{"compound": "RuSe2 (ruthenium diselenide)", "space_group": "Pnnm", "system": "(010) face", "method": "r²SCAN", "surface formation energy [J/m2]": 1.15}
{"compound": "Ti2Rh5Ga", "space_group": "Pbam", "system": "(201) surface", "method": "r²SCAN", "surface formation energy [J/m2]": 2.24}
{"compound": "CaCu5-type YCu5", "system": "(21-30) face", "method": "r²SCAN", "surface formation energy [J/m2]": 1.60}
{"compound": "corundum-type indium oxide", "space_group": "R-3c", "system": "(11-20) face", "method": "r²SCAN+rVV10", "surface formation energy [J/m2]": 1.74}
{"compound": "Hf-Os-Cu compound Hf3OsCu2", "space_group": "P-3m1", "system": "(11-20) face", "method": "PBEsol", "surface formation energy [J/m2]": 2.04}
{"compound": "potassium tin arsenide (KSn3As3)", "space_group": "Pnma", "system": "(001) face", "method": "r²SCAN+rVV10", "surface formation energy [J/m2]": 0.34}
{"compound": "CoCN2 (cobalt carbodiimide)", "space_group": "P63/mmc", "system": "(10-10) face", "method": "r²SCAN", "surface formation energy [J/m2]": 0.59}
{"compound": "Ti-Al compound Ti5Al2", "space_group": "C2/m", "system": "(31-1) face", "method": "r²SCAN", "surface formation energy [J/m2]": 1.90}
{"compound": "BiNbO4 (bismuth niobate)", "space_group": "Cmc21", "system": "(100) face", "method": "r²SCAN", "surface formation energy [J/m2]": 0.79}
{"compound": "niobium tungsten silicide (NbWSi)", "space_group": "Pnma", "system": "(112) face", "method": "r²SCAN", "surface formation energy [J/m2]": 2.38}
{"compound": "Sc5HfC4", "space_group": "C2/m", "system": "(201) surface", "method": "r²SCAN+rVV10", "surface formation energy [J/m2]": 1.84}
{"compound": "Ca-Pt compound CaPt5", "space_group": "P6/mmm", "system": "(30-31) face", "method": "r²SCAN", "surface formation energy [J/m2]": 1.61}
{"compound": "hafnium zirconium oxide (Hf2ZrO)", "space_group": "Cc", "system": "(31-1) face", "method": "r²SCAN+rVV10", "surface formation energy [J/m2]": 2.28}
{"compound": "Tb-Rh-Sn compound TbRhSn", "space_group": "P-62m", "system": "(20-21) face", "method": "r²SCAN", "surface formation energy [J/m2]": 1.28}
{"compound": "niobium telluride (NbTe3)", "space_group": "Cmcm", "system": "(010) face", "method": "r²SCAN+rVV10", "surface formation energy [J/m2]": 0.25}
{"compound": "barium magnesium fluoride (Ba2Mg3F10)", "space_group": "C2/m", "system": "(100) face", "method": "r²SCAN", "surface formation energy [J/m2]": 0.67}
{"compound": "Ta-Ga compound TaGa2", "space_group": "Cmmm", "system": "(100) face", "method": "r²SCAN", "surface formation energy [J/m2]": 1.39}
{"compound": "Pd-Ga compound PdGa6", "space_group": "Cmcm", "system": "(221) face", "method": "r²SCAN", "surface formation energy [J/m2]": 0.61}
{"compound": "Mg-Ag-Al compound MgAgAl", "space_group": "Amm2", "system": "(110) face", "method": "r²SCAN", "surface formation energy [J/m2]": 0.98}
{"compound": "TaMoS4", "space_group": "Pm", "system": "(102) surface", "method": "r²SCAN+D4", "surface formation energy [J/m2]": 0.63}
{"compound": "MgMnTe2", "space_group": "R3m", "system": "(01-15) surface", "method": "r²SCAN+rVV10", "remark": "may be polar", "surface formation energy [J/m2]": 0.61}
{"compound": "RaSi4O9", "space_group": "P321", "system": "(10-10) face", "method": "r²SCAN", "surface formation energy [J/m2]": 1.36}
{"compound": "hafnium titanium nitride (Hf2TiN)", "space_group": "Immm", "system": "(010) face", "method": "r²SCAN", "surface formation energy [J/m2]": 2.02}
{"compound": "titanium niobium nitride (TiNbN2)", "space_group": "P4/mmm", "system": "(210) face", "method": "r²SCAN+rVV10", "surface formation energy [J/m2]": 2.10}